{"formula": "(001) In3Ni surface", "sg": "I4/mmm", "case": "no spin", "xc": "RPBE", "surface energy per unit area [J m-2]": 0.29}
{"formula": "α-PtZr", "xc": "r2SCAN meta-GGA", "crystallographic density Dx [g cm⁻³]": 12.42, "E_compound − E_competing phases [meV/atom]": -137, "cohesive energy (E_coh) [eV/atom]": 6.88, "DOS at EF [per eV per atom]": 0.38}